Calculated properties

CaMn6P4 [P-6m2]; r2SCAN; E$_{f}$ -0.67 eV/atom
C3H3Cu3I3N3 [Pnma]; r2SCAN+rVV10; E$_{f}$ -0.06 eV/atom
Zn$_{5}$VTi$_{6}$ [No. 65]; r2SCAN; E$_{f}$ -0.20 eV/atom
NH4(C2HO4)(C2H2O4)·2H2O [P-1]; r2SCAN+rVV10; E$_{f}$ -1.01 eV/atom
Ba6AuAs2P [P21/c]; r2SCAN+rVV10; E$_{f}$ -1.06 eV/atom
RaSeF [No. 12]; r2SCAN+rVV10; E$_{f}$ -2.86 eV/atom
AlGaSr$_{2}$S$_{5}$ [No. 36]; r2SCAN; E$_{f}$ -1.66 eV/atom
Ga$_{2}$CaGeO$_{6}$ [No. 15]; r2SCAN; E$_{f}$ -2.25 eV/atom
Pt$_{2}$ScSi$_{2}$ [No. 129]; r2SCAN; E$_{f}$ -1.02 eV/atom
PuY$_{3}$Rb$_{4}$Te$_{8}$ [No. 166]; r2SCAN+rVV10; E$_{f}$ -1.61 eV/atom
TcTl$_{2}$I$_{2}$Cl$_{4}$ [No. 12]; r2SCAN+rVV10; E$_{f}$ -0.97 eV/atom
La8S11 [Cmcm]; r2SCAN+rVV10; E$_{f}$ -2.49 eV/atom
Ni$_{7}$Mo$_{9}$P$_{6}$ [No. 2]; r2SCAN; E$_{f}$ -0.46 eV/atom
Pd7Zn [I4/mmm]; r2SCAN; E$_{f}$ -0.18 eV/atom
(NH$_{4}$)$_{3}$KCu$_{2}$Cl$_{8}$·4H$_{2}$O [No. 81]; r2SCAN+rVV10; E$_{f}$ -0.92 eV/atom
Pt$_{6}$RhNi$_{2}$La$_{3}$ [No. 166]; r2SCAN; E$_{f}$ -0.89 eV/atom
GaPd$_{4}$Mg$_{5}$ [No. 123]; r2SCAN; E$_{f}$ -0.61 eV/atom
Pb$_{3}$RaSe$_{4}$ [No. 65]; r2SCAN+rVV10; E$_{f}$ -1.03 eV/atom
GdYO$_{4}$H$_{2}$ [No. 6]; r2SCAN; E$_{f}$ -2.82 eV/atom
RbScGeCl6 [P312]; r2SCAN+rVV10; E$_{f}$ -1.95 eV/atom
CuRa$_{2}$O$_{3}$ [No. 71]; r2SCAN; E$_{f}$ -2.02 eV/atom
Sm2Al3Ge4 [Cmce]; r2SCAN; E$_{f}$ -0.50 eV/atom
MgLa$_{6}$Te$_{8}$ [No. 225]; r2SCAN+rVV10; E$_{f}$ -1.72 eV/atom
PtIr$_{3}$Sr$_{2}$As$_{4}$ [No. 115]; r2SCAN; E$_{f}$ -0.69 eV/atom
Al$_{3}$Rh$_{4}$Mn [No. 139]; r2SCAN; E$_{f}$ -1.03 eV/atom
LaPt2Ga3 [Cmcm]; r2SCAN; E$_{f}$ -0.86 eV/atom
AlPt$_{2}$La$_{2}$ [No. 15]; r2SCAN; E$_{f}$ -1.13 eV/atom
EuBa$_{2}$I$_{6}$ [No. 189]; r2SCAN+rVV10; E$_{f}$ -2.02 eV/atom
Al$_{2}$Pt$_{2}$Sr [No. 129]; r2SCAN; E$_{f}$ -1.06 eV/atom
La$_{4}$PTe$_{3}$ [No. 65]; r2SCAN+rVV10; E$_{f}$ -1.88 eV/atom
khoharite (Fe$_{2}$Mg$_{3}$Si$_{3}$O$_{12}$); r2SCAN+U; E$_{f}$ -2.72 eV/atom
SnIn$_{2}$Mg$_{9}$ [No. 123]; r2SCAN; E$_{f}$ -0.12 eV/atom